PBEsol run on monoclinic Sc2InGaN4 (space group P2/m, No. 10) finished: frequency of the lowest Γ-point optical mode (negative values denote imaginary frequencies) = 91.35 cm^-1
HSE06 run on D019 MoIr3, -0.75% biaxial strain in the (0001) plane finished: frequency of the lowest Γ-point optical mode (negative values denote imaginary frequencies) = 107.8 cm^-1
HSE06 run on orthorhombic InGa3As4 (space group Pmm2, No. 25), -1% biaxial strain in the (010) plane finished: frequency of the lowest Γ-point optical mode (negative values denote imaginary frequencies) = 59.46 cm^-1
r2SCAN+D3(BJ) run on orthorhombic H5NCl2 (space group Imm2, No. 44), at 8 GPa finished: frequency of the lowest Γ-point optical mode (negative values denote imaginary frequencies) = 150.5 cm^-1
MACE-MPA-0 (machine-learned potential) run on tetragonal HfZrPb (space group P4/nmm, No. 129), on the lattice of HfZrSn finished: frequency of the lowest Γ-point optical mode (negative values denote imaginary frequencies) = 48.11 cm^-1
WC run on rhombohedral Sb3Se2 (space group R-3m, No. 166), on the lattice of Sb3Te2 (remark: doubtful: it relaxed to a cell whose proportions differ from the given one's by over 8%) finished: frequency of the lowest Γ-point optical mode (negative values denote imaginary frequencies) = 22.84 cm^-1
PET-OMat-S (machine-learned potential) run on rhombohedral In3Al2P5 (space group R3m, No. 160) finished: frequency of the lowest Γ-point optical mode (negative values denote imaginary frequencies) = 42.39 cm^-1, isotropic average of the lattice thermal conductivity tensor at 300 K = 26.70 W/m-K, κL perpendicular to c at 300 K = 32.44 W/m-K, κL along the c axis at 300 K = 15.22 W/m-K, mean κ_lat of the monoisotopic crystal at T = 300 K = 26.78 W/m-K
HISS run on rhombohedral LuInSe2 (space group R3m, No. 160), +1% biaxial strain in the (0001) plane finished: frequency of the lowest Γ-point optical mode (negative values denote imaginary frequencies) = 37.49 cm^-1
PBEsol run on tetragonal Au2InSn2Sb (space group P-4m2, No. 115) finished: frequency of the lowest Γ-point optical mode (negative values denote imaginary frequencies) = 43.94 cm^-1, e-ph resistivity at 300 K (I ∥ ab) = 21.33 micro-ohm cm, ρph(300 K) along c = 17.88 micro-ohm cm, electron-phonon interaction constant lambda = 0.597, average distance an electron travels between collisions at 300 K = 7.002 nm
PBEsol run on orthorhombic ScVB4 (space group Immm, No. 71) finished: frequency of the lowest Γ-point optical mode (negative values denote imaginary frequencies) = 303.3 cm^-1, electron-phonon interaction constant lambda = 0.103, average distance an electron travels between collisions at 300 K = 26.83 nm
PBEsol run on tetragonal Ta2Nb2GeSi (space group P4mm, No. 99) finished: frequency of the lowest Γ-point optical mode (negative values denote imaginary frequencies) = 80.21 cm^-1
PET-MAD-S 1.6+D3(BJ) (machine-learned potential) run on orthorhombic In3Al2As5 (space group Imm2, No. 44) finished: frequency of the lowest Γ-point optical mode (negative values denote imaginary frequencies) = 49.02 cm^-1, isotropic average of the lattice thermal conductivity tensor at 300 K = 15.64 W/m-K, mean κ_lat of the monoisotopic crystal at T = 300 K = 15.66 W/m-K